{"formula": "(210) cubic Fe3Si surface", "sg": "Pm-3n, cubic", "xc": "DFT (r2SCAN)", "surface energy σ [J/m²]": 2.22}
{"formula": "(211) tetragonal LiBaCuGeSe4 surface", "sg": "I-4, tetragonal", "xc": "r2SCAN+rVV10", "surface energy σ [J/m²]": 0.52}
{"formula": "(01-11) trigonal CuCr4VS8 surface", "sg": "P3m1, trigonal", "xc": "DFT (r2SCAN)", "remark": "may be polar", "surface energy σ [J/m²]": 0.69}
{"formula": "LiI", "sg": "P63mc", "case": "(10-10) surface", "xc": "DFT (r2SCAN)", "surface energy σ [J/m²]": 0.15}
{"formula": "C2SO4F4", "sg": "P21/c", "case": "(111) surface", "xc": "r2SCAN+rVV10", "surface energy σ [J/m²]": 0.12}
{"formula": "(210) orthorhombic CuAl2PN4 surface", "sg": "Pnma, orthorhombic", "xc": "DFT (r2SCAN)", "surface energy σ [J/m²]": 1.75}
{"formula": "(10-10) hexagonal Be2C surface", "sg": "P6_3mc, hexagonal", "xc": "DFT (r2SCAN)", "surface energy σ [J/m²]": 1.73}
{"formula": "(211) cubic perovskite SrCoO3 surface", "xc": "DFT (r2SCAN)", "surface energy σ [J/m²]": 0.88}